Calculated properties

When C3H6N8 (space group P-1) (+1% biaxial strain in the (001) plane) is calculated with r2SCAN+D4 (remark: doubtful), the electron effective mass m* is 4.25 m_0.

We ran optB88-vdW on zinc-blende CdS (space group F-43m) (+2% uniaxial strain along [110]) and found that its electron effective mass m* is 0.10 m_0. When unstrained CdS (P63mc) is measured, the electron mass is 0.21 m_e (average weighted mass).

We ran DFT (LDA) on Au2CO3 (space group P21/m) and found that its electron effective mass m* is 0.94 m_0.

We ran DFT (LDA) on NaKCsSb (space group P-3m1) and found that its electron effective mass m* is 0.14 m_0.

We ran PBEsol+D3 on MgHgTe2 (space group Pmn21) (+0.75% uniaxial strain along [010]) and found that its electron effective mass m* is 0.08 m_0.

We ran DFT-PBEsol on Ga7PAs6 (space group R3m) (on the lattice of Al7PAs6) and found that its electron effective mass m* is 0.03 m_0.

We ran rVV10 on C6H6Ga2F2O4 (space group P-1) and found that its electron effective mass m* is 1.22 m_0.

When AlIn3Sc2N6 (space group P3m1) is calculated with DFT-r2SCAN, the electron effective mass m* is 0.52 m_0.

When SnZnTl2Se4 (space group I-42m) is calculated with DFT-PBEsol (remark: doubtful: the gap is so narrow that the bands may be inverted), the electron effective mass m* is 0.37 m_0.

We ran DFT-r2SCAN on CoLiNaS2 (space group Cm) (remark: doubtful) and found that its electron effective mass m* is 2.72 m_0.

We ran DFT (LDA) on Na2Ga2SeTe3 (space group Fmm2) (-2.4% biaxial strain in the (010) plane) (remark: doubtful: the gap is so narrow that the bands may be inverted) and found that its electron effective mass m* is 0.20 m_0.

We ran SCAN+rVV10 on Bi2Sr2BaO6 (space group I4/mmm) and found that its electron effective mass m* is 0.58 m_0.

We ran DFT (LDA) on carbon bisulfide (CS2) (space group P42/mnm) and found that its electron effective mass m* is 0.83 m_0.

When TiZr3Ba4O12 (space group P4/mmm) (at 8 GPa) is calculated with DFT-PBEsol, the electron effective mass m* is 0.67 m_0.

When silver tantalate (AgTaO3) (space group Pm-3m) is calculated with DFT-HSE06 (remark: doubtful), the electron effective mass m* is 0.37 m_0.

We ran DFT-PBEsol on ZrSc2PbO6 (space group R32) and found that its electron effective mass m* is 0.75 m_0.

We ran DFT-r2SCAN on ZnHg2SSe2 (space group Cmc21) (remark: doubtful: the gap is so narrow that the bands may be inverted) and found that its electron effective mass m* is 0.03 m_0.

We ran mBJ on ferroelectric orthorhombic hafnium(IV) oxide (-0.75% uniaxial strain along [001]) and found that its electron effective mass m* is 2.30 m_0.

When BiTlCl6 (space group R-3m) is calculated with DFT-PBEsol, the electron effective mass m* is 0.47 m_0.

We ran GLLB-SC on ZrAg3KSe2S2 (space group Cmm2) (+3% biaxial strain in the (001) plane) and found that its electron effective mass m* is 0.32 m_0.

When CaBaNH (space group P63mc) (+2.4% uniaxial strain along [0001], other dimensions held) is calculated with DFT-PBEsol (remark: doubtful: two programs disagree under PBEsol), the electron effective mass m* is 3.91 m_0.

We ran DFT-HSE06 on CdBaAsF (space group P4/nmm) (+0.75% uniaxial strain along [001]) and found that its electron effective mass m* is 0.25 m_0.

When KCdCO3H (space group P-6m2) is calculated with DFT-r2SCAN, the electron effective mass m* is 0.37 m_0.

When C6H6S6 (space group P21/c) is calculated with HSE06+D3(BJ), the electron effective mass m* is 1.42 m_0.